DD-r2SCANH run on LaCoH₆ [#166], neodymium replacing lanthanum, on 1 of 4 sublattice sites finished: M_tot per cell = 3 μ_B
hybrid DFT (HSE06) run on TiMnGaC [P63mc], neutral Ga interstitial, 32-atom cell (remark: doubtful) finished: M_tot per cell = 22.67 μ_B
DFT (r2SCAN) run on α-calcium fluoride, potassium replacing calcium, 6.25% K-doped (remark: doubtful: the moment doesn't fit the electron count, so bands are partly filled on this k-mesh) finished: M_tot per cell = 0.797 μ_B, highest spin magnetic moment among all atomic sites = 0.047 μ_B
DFT (r2SCAN) run on double perovskite Ba2YSbO6 [Fm-3m], Ti substituting for Y, 1 in 4 finished: M_tot per cell = 1 μ_B, highest spin magnetic moment among all atomic sites = 0.799 μ_B
DFT (PBEsol) run on Mg₃Pb₃P₂TeO₁₄ [#150], silicon replacing phosphorus, on 1 of 4 sublattice sites (remark: doubtful: the moment doesn't fit the electron count, so bands are partly filled on this k-mesh) finished: M_tot per cell = 0.579 μ_B, highest spin magnetic moment among all atomic sites = 0.057 μ_B
rVV10 run on Zr₂Sn₃S₁₀ [#164], bismuth replacing tin (site 2 of 2), on 1 of 9 sublattice sites (remark: doubtful) finished: M_tot per cell = 0.087 μ_B, highest spin magnetic moment among all atomic sites = 0.009 μ_B
DFT (PBEsol) run on Y2ZnMnO6 [C2/m], neutral O interstitial, 40-atom cell finished: M_tot per cell = 14 μ_B, highest spin magnetic moment among all atomic sites = 2.488 μ_B
DD-r2SCANH run on CsRbAuP [#11], neutral missing rubidium atom, supercell of 32 atoms (remark: doubtful) finished: M_tot per cell = 1 μ_B
AM05 run on Sr₃Ta₂O₈ [#166], neutral missing strontium atom (4-fold site), supercell of 52 atoms finished: M_tot per cell = 1.993 μ_B
r2SCAN+D4 run on Ba₂SiSSe₃ [#11], phosphorus replacing selenium (site 1 of 2), 16.7% P-doped finished: M_tot per cell = 1 μ_B, highest spin magnetic moment among all atomic sites = 0.399 μ_B
DFT (r2SCAN) run on CdZn₂S₃ [#186], gold replacing zinc (site 2 of 2), on 1 of 16 sublattice sites (remark: doubtful: the moment doesn't fit the electron count, so bands are partly filled on this k-mesh) finished: M_tot per cell = 0.778 μ_B, highest spin magnetic moment among all atomic sites = 0.203 μ_B
DFT (PBEsol) run on monoclinic AgCNS, bismuth replacing sulfur, on 1 of 8 sublattice sites finished: M_tot per cell = 1 μ_B, highest spin magnetic moment among all atomic sites = 0.110 μ_B
DFT (PBEsol) run on SrCrF4 [I4/mcm], neutral Sr interstitial, 24-atom cell finished: M_tot per cell = 18 μ_B
hybrid DFT (HSE06) run on ordered In₀.₂₅Al₀.₇₅P [#160], neutral missing phosphorus atom (site 3 of 4), supercell of 32 atoms (remark: doubtful) finished: M_tot per cell = 0.500 μ_B, highest spin magnetic moment among all atomic sites = 0.038 μ_B
DFT-LDA run on TlZnCl₃ [#9], tellurium replacing chlorine (site 2 of 3), on 1 of 18 sublattice sites finished: M_tot per cell = 1 μ_B, highest spin magnetic moment among all atomic sites = 0.754 μ_B
MS0 run on palmierite-type strontium orthovanadate, indium replacing strontium (10-fold site), on 1 of 6 sublattice sites (remark: doubtful) finished: M_tot per cell = 0.125 μ_B, highest spin magnetic moment among all atomic sites = 0.056 μ_B
DFT (PBEsol) run on KScIn₂Br₆ [#146], neutral missing indium atom (site 1 of 2), supercell of 30 atoms (remark: doubtful: the moment doesn't fit the electron count, so bands are partly filled on this k-mesh) finished: M_tot per cell = 0.537 μ_B, highest spin magnetic moment among all atomic sites = 0.140 μ_B
rVV10 run on silicon disulfide (SiS₂) [#14], bismuth replacing silicon, on 1 of 12 sublattice sites finished: M_tot per cell = 1 μ_B, highest spin magnetic moment among all atomic sites = 0.187 μ_B
rev-vdW-DF2 run on In3GaSe4 [Pmm2], Hg substituting for Ga, 1 in 4 (remark: doubtful: the moment doesn't fit the electron count, so bands are partly filled on this k-mesh) finished: M_tot per cell = 0.547 μ_B, highest spin magnetic moment among all atomic sites = 0.031 μ_B
WC run on V₂OF₄ [#2], tin replacing vanadium, on 1 of 8 sublattice sites finished: M_tot per cell = 13 μ_B, highest spin magnetic moment among all atomic sites = 2.051 μ_B
mBEEF run on H₂ZnSO₅ [#15], neutral missing zinc atom, supercell of 36 atoms (remark: doubtful: the moment doesn't fit the electron count, so bands are partly filled on this k-mesh) finished: M_tot per cell = 0.780 μ_B, highest spin magnetic moment among all atomic sites = 0.108 μ_B
r2SCAN+D3(BJ) run on V3O7 [Pmmn], neutral Li interstitial, 40-atom cell finished: M_tot per cell = 4.999 μ_B, highest spin magnetic moment among all atomic sites = 0.693 μ_B
hybrid DFT (HSE06) run on SrMg₂WN₄ [#31], neutral missing nitrogen atom (3-fold site), supercell of 32 atoms finished: M_tot per cell = 1 μ_B, highest spin magnetic moment among all atomic sites = 0.214 μ_B
DFT (r2SCAN) run on CaAl2O4 [P21/m], Br substituting for O (site 3 of 4), 1 in 16 finished: M_tot per cell = 1 μ_B, highest spin magnetic moment among all atomic sites = 0.122 μ_B